Calculated properties

SnSi3C4 [Amm2, #38], under uniaxial strain of +1.6% in the [100] direction, other dimensions fixed; GGA-PBEsol; directionally averaged hole effective mass (harmonic mean): 0.449 m₀; energy relative to the unstrained structure: 3.711 meV/atom; σ (uniaxial, tension positive): 6.385 GPa
Al4P2AsSb [Pmm2, #25]; PBE+D3; directionally averaged hole effective mass (harmonic mean): 0.366 m₀; Hill-averaged shear modulus GH: 41.18 GPa; E_Hill: 103.5 GPa
GeSi2O6 [C222, #21]; GGA-PBE (remark: doubtful); directionally averaged hole effective mass (harmonic mean): 2.829 m₀
MgSnS2 [P4/nmm], at 6 GPa; rVV10 (remark: doubtful: the gap is so narrow that the bands may be inverted); directionally averaged hole effective mass (harmonic mean): 0.694 m₀
ReO3-type WO3, ε_[110] = -3%, uniaxial; GGA-PBEsol (remark: doubtful); directionally averaged hole effective mass (harmonic mean): 1.683 m₀
HfSi2O6 [C222, #21], +3.6% shear deformation between [100] and [010]; GGA-PBE (remark: doubtful); directionally averaged hole effective mass (harmonic mean): 2.024 m₀
KNaSbNbO6 [F-43m, #216], +1.5% biaxial strain parallel to (110); GGA-PBE (remark: doubtful); directionally averaged hole effective mass (harmonic mean): 1.481 m₀
LuLaO3 [P3m1, #156]; revPBE; directionally averaged hole effective mass (harmonic mean): 1.204 m₀
La2YAl3O9 [P-3m1], +1.6% uniaxial strain along [11-20]; GGA-PBE; directionally averaged hole effective mass (harmonic mean): 0.880 m₀; energy relative to the unstrained structure: 2.767 meV/atom; σ (uniaxial, tension positive): 5.077 GPa
Zn3CdO4 [Cm, #8]; vdW-DF2; directionally averaged hole effective mass (harmonic mean): 0.326 m₀
BiHfBaNaO6 [F-43m, #216], ε_[110] = -0.75%, uniaxial; r²SCAN (remark: doubtful); directionally averaged hole effective mass (harmonic mean): 1.433 m₀
GeSi6C7 [R3m], on the lattice of SnSi6C7; GFN1-xTB (tight binding); directionally averaged hole effective mass (harmonic mean): 0.952 m₀
BeCd2ZnSe4 [Pm], -0.75% biaxial strain in the (100) plane; mBJ; directionally averaged hole effective mass (harmonic mean): 0.524 m₀
AlN [F-43m]; GGA-PBEsol (remark: doubtful); directionally averaged hole effective mass (harmonic mean): 0.655 m₀
BaLiB3S6 [Cc, #9]; GGA-PBE; directionally averaged hole effective mass (harmonic mean): 1.818 m₀
NbReS4, sheet, +0.8% biaxial strain in its plane; GGA-PBE; directionally averaged hole effective mass (harmonic mean): 1.914 m₀; energy relative to the unstrained structure: 1.651 meV/atom; average in-plane stress (tensile positive): 1.234 N/m